{"formula": "ScGa2PO7", "sg": "Cm", "xc": "LDA", "remark": "doubtful: the cell and its end members may not have kept one structure", "Ga3PO7–Sc3PO7 mixing energy (R3m endmembers as reference) [meV/atom]": -0.934}
{"formula": "Sc2GaPO7", "sg": "Cm", "xc": "SevenNet-0 (machine-learned potential)", "remark": "doubtful: the cell and its end members may not have kept one structure", "Ga3PO7–Sc3PO7 mixing energy (R3m endmembers as reference) [meV/atom]": -16.26}